Computed values

PET-MAD-S 1.6 (machine-learned potential) run on In5N2P2As (space group R3m, #160), +2.4% (0001) biaxial strain, out-of-plane dimension fixed finished: ΔE vs. the undeformed cell = 13.27 meV atom⁻¹, mean biaxial stress (tension positive) = 3.850 GPa
PET-OMat-S (machine-learned potential) run on hexagonal-diamond Ge, (0001) in-plane biaxial strain of +1.6% finished: ΔE vs. the undeformed cell = 5.073 meV atom⁻¹, mean biaxial stress (tension positive) = 2.095 GPa